DFT results

## MgFe₂O₄ in #166, ion: O, by: vacancy, directions: 1
r2SCAN+U (on a learned potential's structures, which DFT didn't relax again where its forces were small, with any size correction from that potential's own relaxations) results
V_O hopping barrier E_mig for the easiest percolating pathway: 0.97 eV